Simulation summary

rock salt BaS (space group No. 225) by LDA -> Poisson's ratio (Hill average) 0.271, longitudinal speed of sound in a polycrystal 4.400 km/s, transverse speed of sound in a polycrystal 2.466 km/s, elastic Debye temperature 260.1 K
Cd2MgSSe2 (space group No. 156) by r2SCAN -> hole mass (harmonic mean over directions) 0.581 m_e
quaternary Heusler CoFeCrGe by PBEsol+DMFT -> largest lasting moment of a d shell in the paramagnet 2.349 μB, largest instantaneous moment of a d shell 2.882 μB
C6H6N2O5 (space group No. 14) by r2SCAN+D3(BJ) -> calculated smallest direct gap 2.745 eV
TiCoNiAl (space group P42/mmc) by HISS (remark: doubtful: it includes the strain energy of another functional's geometry) -> energy relative to the F-43m order 452.2 meV/atom
Ca2LiNaBr6 (space group No. 146) by PET-OMat-S (machine-learned potential) -> elastic constant C44 10.93 GPa, Poisson's ratio (Hill average) 0.306, longitudinal speed of sound in a polycrystal 3.210 km/s, transverse speed of sound in a polycrystal 1.697 km/s, elastic Debye temperature 180.9 K
SnMg2O4 (space group No. 36) by r2SCAN -> formation energy -2.46 eV per atom
Pd2Pt5Nb (space group No. 139) by LDA -> density of states within about 0.2 eV of the Fermi level 0.963 states/eV per atom
Ti5CuAl4 (space group P4/mmm) by SevenNet-l3i5 (machine-learned potential) -> shear modulus (Hill average) 38.45 GPa, Young's modulus (Hill average) 103.1 GPa, elastic constant C11 148.4 GPa, elastic constant C12 83.26 GPa, elastic constant C13 92.39 GPa, elastic constant C33 136.7 GPa
HgCdSeTe (space group P3m1), +2.4% uniaxial strain along [1-100], other dimensions held by HSE06 -> calculated smallest direct gap 0.154 eV
Pb4MgSSe4 (space group No. 87), at a pressure of 3 GPa by AM05 -> mean electron effective mass 0.20 electron masses
USn (space group R-3m), +1.6% uniaxial strain along [0001] by PBEsol+SOC -> net magnetic moment 0.91 μB per atom